clean (0001) surface of ruthenium, reaction Hf(NMe2)4 → C8H23HfN4* + H* (by C-H scission; Hf(NMe2)4 = tetrakis(dimethylamido)hafnium) at a full inhibitor layer of butanoic acid (bound by nPrCOOH → C4H7O2* + ½ H2; 6.3 per nm²), less one molecule per cell,, in-plane cell area 1.57 nm²; rev-vdW-DF2//r²SCAN+rVV10 (remark: not checked against measurements); apparent activation energy relative to the separated reactants: 2.07 eV; barrier height measured from the adsorbed state: 2.56 eV; shift of the transition-state energy by the inhibitor, inhibited less uninhibited surface, each at its best site: 4.90 eV
MoTaN in P4/nmm, No. 129; DFT-r2SCAN (remark: not checked against measurements; the lattice has imaginary phonons at 295 K in one or more functionals); product of bulk resistivity and electron mean free path for current along a, with constant mean free path: 9.29 ×10⁻¹⁶ Ω m²; ρλ along the c axis at constant λ: 81.1 ×10⁻¹⁶ Ω m²; ρλ averaged over directions at constant λ: 13.2 ×10⁻¹⁶ Ω m²
amorphous In-Ga-Zn oxide (In:Ga:Zn = 1:1:4), In atom (neighbours O at 2.15, 2.18, 2.19, 2.26 and 2.43 Å; H at 1.77 Å; nearest metal Zn at 3.10 Å; 1.77 Å from the defect) at interstitial H (charge -1; as H on metal; nearest metals In at 1.8 Å, Ga at 2.4 Å, Zn at 2.6 Å, Zn at 2.7 Å and Ga at 3.3 Å); DFT-r2SCAN (remark: such values missed their lab check, which had only other elements; a learned potential made the glass; usually not the lowest form at this charge); ¹¹⁵In quadrupole coupling C_Q (eQV_zz/h): -331 MHz; EFG asymmetry parameter η: 0.58
gas-phase dissociative ionization e⁻ + CF3CH=CHCF3 → CF3CHCH⁺ + CF3 + 2 e⁻, parent molecule: (E)-1,1,1,4,4,4-hexafluoro-2-butene; r²SCAN-D4//ωB97X-D3(BJ); thermodynamic threshold energy at 0 K: 13.60 eV